Computed values

formula & symmetry & case & method & remark & result \\
\hline
fragmentation of adsorbed CH$_{3}$N(CH$_{3}$)CH$_{2}$CNCH$_{3}$ into CH$_{3}$NCCH$_{2}$ and N(CH$_{3}$)$_{2}$ adspecies on Si-terminated CoSi$_{2}$(111) & - & - & optB88-vdW//rev-vdW-DF2 & not checked against measurements & energy change of the surface reaction, each species adsorbed on its own -0.34 eV \\
Si$_{2}$N$_{2}$O in non-crystalline form & - & reaction Si-O + NH3 → Si-NH2 + H-O of one molecule with one Si-O bond, at one 1.63 Å bond picked for a low transition state, with the attacked Si bonded to 3 O and 1 N, and the leaving O to 2 Si at an angle of 120° to the bond & PBE0-D3(BJ) on r2SCAN+rVV10 geometries & a learned potential made the glass; the attacked bond doesn't fully break & computed supercell bandgap at the Γ point in the transition state 6.00 eV; computed cell bandgap at the Γ point after the reaction 5.99 eV \\
gaseous Hdmpd & - & name: 2,4-dimethyl-1,3-pentadiene & ωB97X-D3(BJ) & - & Hirshfeld fragment charge q(CH$_{2}$) -0.03 e; lowest Hirshfeld charge on any C atom not bonded to H -0.02 e; maximum Hirshfeld charge on a single C atom with no attached H -0.01 e; q$_{Hirshfeld}$ per CH$_{3}$ group 0.03 e; Hirshfeld fragment charge q(CH) -0.03 e \\
gas-phase electron-impact dissociative ionization e + CHF$_{2}$CF$_{2}$CHF$_{2}$ → CHF$_{2}$CF$_{2}$CHF⁺ + F + 2e & - & parent molecule: 1,1,2,2,3,3-hexafluoropropane & PBE0-D3(BJ)//ωB97X-D3(BJ) & - & 0 K thermochemical limit for the reaction 14.06 eV \\
gas-phase dissociative electron attachment e⁻ + PdMe → Pd + CH3⁻ & - & - & PBE0-D3(BJ)//ωB97X-D3(BJ) & not checked against measurements & 0 K thermochemical limit for the reaction 1.98 eV \\
AlN & P6$_{3}$mc, No. 186 & wurtzite structure, under a constant hydrostatic pressure of 8 GPa, in shear on (0001) along [1-100], other stresses relaxed, stress and strain counted from the hydrostatic state & r2SCAN meta-GGA & - & ΔV/V$_{0}$ at shear strain γ = 21% -1.0 %; ΔV/V$_{0}$ at shear strain γ = 24.5% -1.6 %; ΔV/V$_{0}$ at shear strain γ = 28% -2.4 %; ΔV/V$_{0}$ at shear strain γ = 31.5% -3.5 % \\
adsorbate-free W(110) & - & C atom (in C4H10Ga; bonded to 2 H, C and Ga, and to W of the surface) of reacted GaEt3 (split into C4H10Ga (on W) and C2H5 (on W)), coverage 0.88 per nm² & r2SCAN on r2SCAN+rVV10 geometries & other products may be lower & Bader charge on C in the ground state -0.42 e; final-state partial charge on C from Bader analysis, including the charge of the core hole -1.18 e; Bader electron gain ΔN of the adsorbate in response to core ionization (overestimates the transferred charge) 0.65 \\
CsCl-type BeTi & - & r2SCAN structure & HSE06 + Boltzmann transport with a constant mean free path & the same calculation in r2SCAN missed its lab check; it may really have a gap in this method & 295 K Hall concentration (unsigned, from the mean Hall coefficient) 0.343 ×10²² cm⁻³; μ$_{H}$(295 K) per nm of mean free path 5.76 cm²/Vs \\
amorphous phase of In-Ga-Zn-O with 1:3:6 cation stoichiometry & - & Zn atom (bonded to 3 O; 2.74 Å from the defect) at an O vacancy (charge 0; the missing O was bonded to 4 Zn; nearest metals Zn at 1.6 Å, Zn at 1.7 Å, Zn at 1.8 Å, Zn at 1.9 Å and Zn at 2.7 Å) & r2SCAN meta-GGA & such values missed their lab check; a learned potential made the glass & nuclear quadrupole coupling constant C_Q of ⁶⁷Zn 45.5 MHz; EFG asymmetry parameter η 0.71 \\
a-SiO$_{2}$ with a surface OH coverage of 4.1 per nm² & - & MoO2Cl2 adsorbed on a full inhibitor layer of trimethoxy(propyl)silane (bound by Si(nPr)(OMe)3 + H* → SiC5H13O2* + CH4O; 2.8 per nm²), less one molecule per cell,, 1.45 nm² cell & ωB97M-V//r2SCAN+rVV10 & not checked against measurements; one patch of a glass that a learned potential made; the slab has a lower form & E$_{ads}$ of the molecule (negative = bound) -0.86 eV \\
gas-phase dissociation InMe2F → InMe2 + F & - & - & PBE0-D3(BJ)//ωB97X-D3(BJ) & not checked against measurements & BDE at 0 K 5.06 eV \\
amorphous phase of In-Ga-Zn-O with 5:1:6 cation stoichiometry & - & H atom (neighbours In at 1.85 Å (which has 4 O), Zn at 1.91 Å (4 O); nearest O at 2.56 and 2.57 Å) at interstitial H (charge -1; as H on metal; nearest metals In at 1.9 Å, Zn at 1.9 Å, Zn at 3.0 Å, In at 3.1 Å and In at 3.3 Å) & r2SCAN meta-GGA & such values missed their lab check, which had only other elements; a learned potential made the glass; usually not the lowest form at this charge & C_Q (e²qQ/h) of ²H 0.047 MHz; EFG asymmetry parameter η 0.26 \\